{"compound": "Re₃MoS₅Se₃", "space_group": "Pm", "method": "r2SCAN+rVV10", "density of states within about 0.4 eV of the Fermi level [states/eV per atom]": 0.340}
{"compound": "Li₃Mg₅", "space_group": "Im-3m", "method": "PW91", "density of states within about 0.4 eV of the Fermi level [states/eV per atom]": 0.353}